Calculated properties

Formula & System & Functional & Remark & Lowest-formation-energy charge state with the Fermi level at the valence band edge of amorphous In$_3$GaZn$_2$O$_8$ [e] & Stable charge q with the Fermi energy at the amorphous In$_3$GaZn$_2$O$_8$ conduction-band edge [e] \\
\hline
N substituting for O near the a-HfO$_2$/a-In$_3$GaZn$_2$O$_8$ interface & a-In$_3$GaZn$_2$O$_8$ side of interface 1, d = 0.5 Å & DFT (r2SCAN) & one site in one model; shallow levels aren't counted; includes a wider rearrangement of the stack; a more oxidized form may be more stable & 5 & -1 \\